DFT results

BaLaAuTe3 (Cmcm) was studied in HSE06, where its volume equals 34.1 Å³ per atom.

Within PET-MAD-S 1.6 (machine-learned potential), K2InF5 (P4/mmm, No. 123) is found to have a volume of 19.3 Å³ per atom.